First-principles data

With r2SCAN, we obtain for an In atom (bonded to 6 O; 3.85 Å from the defect) at an O vacancy holding one H (charge +1; as H on metal; the missing O was bonded to 4 In; nearest metals In at 2.2 Å, In at 2.3 Å, In at 2.3 Å, In at 2.6 Å and In at 3.9 Å) in amorphous-phase In₂O₃ (remark: not checked against measurements; a learned potential made the glass; without the cell's charged background, about 0.2 eV higher per unit of positive charge; with the core hole its sign may differ) an In 1s binding energy shift in the initial-state approximation, relative to the In mean in the pristine film of -0.20 eV and an initial-state In 1s core-level binding energy shift relative to the same atom in the defect-free structure of 0.04 eV.

Calculations on a Ga atom (bonded to 4 O; 3.80 Å from the defect) at an O vacancy holding two H (charge +2; as one H on metal and a hydroxyl; the missing O was bonded to 2 Ga and 1 Zn; nearest metals Ga at 1.8 Å, Ga at 2.1 Å, Zn at 2.5 Å, Ga at 2.9 Å and Ga at 3.1 Å) in Ga-Zn-O in the amorphous phase (Ga:Zn at. ratio 5:1) with LAK on r²SCAN geometries (remark: such values missed their lab check; a learned potential made the glass) yield a ⁷¹Ga C_Q of -8.0 MHz.

With r²SCAN+rVV10, we obtain for the reaction Ge-Se + NH3 → Ge-NH2 + H-Se of one molecule with one Ge-Se bond in vitreous GeSe (at the activated complex for one 2.51 Å bond taken because it yields a low product, the attacked Ge being bonded to 3 Se and the leaving Se to 2 Ge at an angle of 101° to that bond) (remark: a learned potential made the glass; the attacked bond doesn't fully break) an imaginary vibrational frequency with the remaining glass atoms frozen of 384 1/cm, a Ge(attacked)–Se(leaving) distance of 3.06 Å, a Ge–N_mol distance at the attacked Ge of 1.95 Å, a distance between the N of the molecule and the transferred H of 1.71 Å and a distance of the transferred hydrogen atom from the leaving selenium atom of 1.54 Å.

With r²SCAN on r²SCAN+rVV10 geometries, we obtain for a C atom (in C5H7O2; bonded to O and 2 C; one of 2 alike) of reacted acetylacetone (enol) (split into C5H7O2 (on Al) and H (on O)) on bare a-Al₂O₃ (surface coverage 0.90 nm⁻²) (remark: one small patch, and a learned potential made the glass; other products may be lower; less sure, as electrons probably drifted into a level that the hole pulls down) a Bader charge on C in the core-hole state, including the charge of the hole of -0.38 e and a ΔN_Bader of the adsorbate (core-hole state minus ground state, overestimates charge transfer) of 0.14.

With r²SCAN-D4/SMD//B3LYP-D4 with no outer waters, we obtain for the binding of neutral C₆H₆O₃ to [TaO(OH)₃(H₂O)₂] in water yielding [Ta(C₆H₅O₃)(OH)₄] and 2 H₂O (ligand, in any protonation state: maltolate) (remark: not checked against measurements, and ωB97M-V/SMD's mean absolute error on binding constants is 9.3 log units) a base-10 logarithm of the equilibrium constant at 25 °C of 9.8.

With r²SCAN ΔSCF on r²SCAN+rVV10 geometries, we obtain for a C atom (in a molecule with no bond to the surface; bonded to H, O and C) of intact adsorbed benzaldehyde on Si(100)-(2×1), with one OH and one H on each dimer, and every OH on the same side of the row (coverage 0.85 per nm²) (remark: not checked against measurements; the surface is metastable, as it has a lower form; at best metastable, as a reacted form is lower; less sure, as electrons probably drifted into a level that the hole pulls down; a charge-transfer final state, so the main line may lie higher) a core-level C 1s binding-energy shift (relative to C bonded to H, O and C in gaseous benzaldehyde) of -1.82 eV and a final-state (screening) part of the C 1s shift (relative to C bonded to H, O and C in gaseous benzaldehyde) of -2.90 eV.

Calculations on F replacing O (F_O) in cubic Y₂O₃ (net spin moment: 0 μB for charge +1, 1 μB for charge 0) with DD-r²SCAN (remark: from an extrapolated curve; such values missed their lab check) yield a Franck–Condon energy E_FC in final charge state 0, from the ground-state geometry of initial charge state +1 of 1.29 eV and a Huang–Rhys factor on the q = 0 potential energy surface, starting from the q = +1 structure of 34.

Calculations on α-PbO₂-phase TiO₂ with 1 Ga on the Ti sublattice and 1 Cl on the O sublattice per 16-f.u. supercell (stress-free, lowest-energy arrangement identified) with LDA (remark: the same calculation in r2SCAN+rVV10 missed its lab check; the rutile cell can't hold a distortion that may lower it; these methods wrongly put other TiO2 phases below rutile; the α-PbO2-type cell's phonons weren't tested) yield a ΔE vs. rutile of -10.6 meV per formula unit.